Simulation summary

We ran r2SCAN+rVV10 on an antiparallel bilayer of CdI2-type ZnBr2 on HfSe2 in AbC AcB stacking (sites lettered from the bottom, anions in capitals, strained to a common lattice) (remark: not checked against measurements) and found that its vacuum-aligned VBM at Γ (upper-side vacuum) is -5.781 eV, its layer 1 character of the valence-band maximum (bottom layer = 1) is 100 %, its layer 2 character of the valence-band maximum (bottom layer = 1) is 0.00 %, its E_CBM(M) − E_vac (top side) is -4.876 eV, its projected weight of the lowest-energy conduction band state on layer 1 from the bottom is 100 % and its projected weight of the lowest-energy conduction band state on layer 2 from the bottom is 0.00 %.

We ran optB86b-vdW on 6-layer MoS2 stacked AbA BcB AbA BcB CaC BcB from bottom to top (site order: bottom to top, uppercase = anion) (remark: not checked against measurements) and found that its energy of the valence band top measured from the vacuum level above is -5.483 eV and its E_CBM − E_vac (top side) is -4.542 eV.

We ran r2SCAN+rVV10 on a bilayer of HfSSe (Se-Hf-S from the bottom) on HfS2 in AbC BcA stacking (sites lettered from the bottom, anions in capitals, strained to a common lattice) (remark: not checked against measurements) and found that its vacuum-aligned VBM at Γ (upper-side vacuum) is -6.034 eV, its layer 1 character of the valence-band maximum (bottom layer = 1) is 0.00 %, its layer 2 character of the valence-band maximum (bottom layer = 1) is 100 %, its E_CBM(M) − E_vac (top side) is -5.101 eV, its projected weight of the lowest-energy conduction band state on layer 1 from the bottom is 55 % and its projected weight of the lowest-energy conduction band state on layer 2 from the bottom is 45 %.

When a 4-layer stack of GaSe in AbbA CaaC AccA CbbC stacking (sites lettered from the bottom, anions in capitals) is calculated with optB86b-vdW (remark: not checked against measurements), the energy of the valence band top measured from the vacuum level above is -5.417 eV and the E_CBM − E_vac (top side) is -4.294 eV.

When monolayer AlGaTe3 in the α-In2Se3 structure with atomic sequence Te–Al–Te–Ga–Te from bottom to top (relaxed from a polar start, tetrahedral metal below and octahedral metal above) is calculated with r2SCAN+rVV10 (remark: not checked against measurements; the polar form is unstable; another form is lower than the polar one), the VBM with respect to the top-side vacuum level (at 0.30 of the way from Γ to M) is -5.414 eV and the E_CBM(M) − E_vac (top side) is -5.029 eV.

We ran rev-vdW-DF2 on the bilayer with PtSe2 below and SnSSe above, AbC AcB stacking, SnSSe layered S-Sn-Se from the bottom (atomic planes listed from the bottom, A/B/C for anions, layers strained to share one in-plane unit cell) (remark: not checked against measurements; rough, as the gap is nearly or fully closed) and found that its energy of the valence band top measured from the vacuum level above is -5.402 eV and its E_CBM − E_vac (top side) is -5.342 eV.

We ran r2SCAN+rVV10 on the ZrSSe/GaSe (top/bottom) heterobilayer, AbbA BcA, ZrSSe layer sequence S-Zr-Se from below (atomic planes listed from the bottom, A/B/C for anions, layers strained to share one in-plane unit cell) (remark: not checked against measurements) and found that its valence band edge Ev relative to the upper vacuum level (at fractional position 0.18 along the line from Γ to K) is -6.080 eV, its layer 1 character of the valence-band maximum (bottom layer = 1) is 88 %, its layer 2 character of the valence-band maximum (bottom layer = 1) is 12 %, its E_CBM(M) − E_vac (top side) is -5.216 eV, its projected weight of the lowest-energy conduction band state on layer 1 from the bottom is 1 % and its projected weight of the lowest-energy conduction band state on layer 2 from the bottom is 99 %.

We ran rev-vdW-DF2 on a bilayer of PtSSe (Se-Pt-S from the bottom) on PtSSe (S-Pt-Se from the bottom) in AbC BcA stacking (site order: bottom to top, uppercase = anion) (remark: not checked against measurements) and found that its energy of the valence band top measured from the vacuum level above is -6.299 eV and its E_CBM − E_vac (top side) is -5.265 eV.

We ran PBEsol on an SnS-type monolayer of PbGeSe2 (Ge and Se above, Pb and Se below) (relaxed from a polar start) (remark: not checked against measurements) and found that its energy of the valence band top measured from the vacuum level above is -4.945 eV and its E_CBM − E_vac (top side) is -3.954 eV.

When MgCl2 on PtS2 (antiparallel heterobilayer, AbC AcB stacking) (atomic planes listed from the bottom, A/B/C for anions, layers strained to share one in-plane unit cell) is calculated with optB86b-vdW (remark: not checked against measurements), the energy of the valence band top measured from the vacuum level above is -6.296 eV and the E_CBM − E_vac (top side) is -4.563 eV.

We ran rev-vdW-DF2 with spin-orbit coupling on a 3-layer stack of α-In2Se3-type Ga2Se3 (fourfold side down) in AbBcA BaAcB AbBcA stacking (site order: bottom to top, uppercase = anion) (remark: not checked against measurements; rough, as the gap is nearly or fully closed) and found that its VBM with respect to the top-side vacuum level (at 0.29 of the way from Γ to M) is -6.168 eV, its layer 1 character of the valence-band maximum (bottom layer = 1) is 0.00 %, its layer 2 character of the valence-band maximum (bottom layer = 1) is 0.00 %, its layer 3 character of the valence-band maximum (bottom layer = 1) is 100 %, its CBM at 0.04 of Γ→K vs. vacuum (top surface) is -6.239 eV and its projected weight of the lowest-energy conduction band state on layer 1 from the bottom is 3 %.

When a HfSSe (S-Hf-Se from the bottom) on GaSe bilayer in AbbA CaB stacking (atomic planes listed from the bottom, A/B/C for anions, layers strained to share one in-plane unit cell) is calculated with LDA (remark: not checked against measurements), the energy of the valence band top measured from the vacuum level above is -5.956 eV and the E_CBM − E_vac (top side) is -5.319 eV.

We ran r2SCAN on AgInP2Se6 (monolayer, CuInP2S6-type) (relaxed from a polar start, dipole pointing down) (remark: not checked against measurements; it has no polar well) and found that its energy of the valence band top measured from the vacuum level above is -5.631 eV and its E_CBM − E_vac (top side) is -4.339 eV.

When a bilayer of GaSe-type GaInSe2 (Se-Ga-In-Se from the bottom) in AbbA BaaB stacking (site order: bottom to top, uppercase = anion) is calculated with optB86b-vdW (remark: not checked against measurements), the energy of the valence band top measured from the vacuum level above is -5.951 eV and the E_CBM − E_vac (top side) is -4.940 eV.

When a single GaSe sheet on a polar monolayer In2Te3 substrate of the α-In2Se3 structure type (2×2 overlayer on a (√3×√3)R30° polar substrate strained to fit, tetrahedral side up, substrate P↑ (toward GaSe)) is calculated with optB86b-vdW (remark: not checked against measurements), the energy of the valence band top measured from the vacuum level above is -4.788 eV and the E_CBM − E_vac (top side) is -4.276 eV.

When a bilayer of GaSe-type Ga2SSe (S-Ga-Ga-Se from the bottom) in AbbA CbbC stacking (site order: bottom to top, uppercase = anion) is calculated with r2SCAN+rVV10 (remark: not checked against measurements), the valence band edge Ev relative to the upper vacuum level (at fractional position 0.17 along the line from Γ to K) is -5.728 eV, the layer 1 character of the valence-band maximum (bottom layer = 1) is 65 %, the layer 2 character of the valence-band maximum (bottom layer = 1) is 35 %, the E_CBM(M) − E_vac (top side) is -3.593 eV, the projected weight of the lowest-energy conduction band state on layer 1 from the bottom is 10 % and the projected weight of the lowest-energy conduction band state on layer 2 from the bottom is 90 %.